First-principles data

crystal  symmetry  theory  volume [Å³ per atom]
GeH3Cl  Cmc2_1  rev-vdW-DF2  16.1
Cs2B4O7  P-1  r2SCAN+rVV10  14.7